Simulation summary

[HSE06] BaS₃(100) surface (Aea2), film thickness 6.8 Å: specific surface energy = 0.24 J m-2